DFT results

Compound  System  Theory  Remark  Result
F-containing As vacancy near the interface of Al2O3 on an Ga-terminated GaAs(001) surface  1.7 Å into the GaAs from interface 1, the upper cation-terminated (001) face of GaAs against Al2O3  r2SCAN  one site in one model; the defect moves or rebonds away from this site; includes a wider rearrangement of the stack; not checked against measurements  E_bind of F (isolated-atom reference, positive = stable against loss of the atom), same charge +2 with and without the atom 5.00 eV
N on O's site with added F near the interface of amorphous Al2O3 on amorphous InGaZnO4  0.2 Å into the amorphous InGaZnO4 from interface 1  HSE06  one site in one model; its depth differs with its charge; not checked against measurements  E_bind of F (isolated-atom reference, positive = stable against loss of the atom), same charge +1 with and without the atom 3.83 eV; E_bind of F (isolated-atom reference, positive = stable against loss of the atom), same charge 0 with and without the atom 3.80 eV; E_bind of F (isolated-atom reference, positive = stable against loss of the atom), same charge -1 with and without the atom 3.75 eV; energy required to remove the F atom to a free atom, with the Fermi level at the CBM of amorphous InGaZnO4 4.01 eV
oxygen vacancy with incorporated fluorine near the interface between amorphous La2O3 and the amorphous SiO2 beneath it  2.4 Å into the amorphous La2O3 from interface 1  r2SCAN  one site in one model; not checked against measurements  E_bind of F (isolated-atom reference, positive = stable against loss of the atom), same charge +1 with and without the atom 7.09 eV; E_bind of F (isolated-atom reference, positive = stable against loss of the atom), same charge 0 with and without the atom 6.95 eV
N dangling bond (backed by two Si) with added F near the interface of nitrided SiO2 on Si0.75Ge0.25(110) strained to Si  0.2 Å into the Si0.75Ge0.25 from interface 2  HSE06  one site in one model; the defect moves or rebonds away from this site; the site was built around H, so may be tight; a lower structure may be missing; not checked against measurements  E_bind of F (isolated-atom reference, positive = stable against loss of the atom), same charge 0 with and without the atom 1.02 eV; binding energy with respect to free atomic fluorine (positive if favorable) for a Fermi level at the Si0.75Ge0.25 valence band edge 0.67 eV; F removal energy referenced to the free atom at EF = (Ec + Ev)/2 of Si0.75Ge0.25 (positive if bound) 1.02 eV; F binding energy relative to the gas-phase atom (positive when bound, electron chemical potential at the Si0.75Ge0.25 CBM) 1.02 eV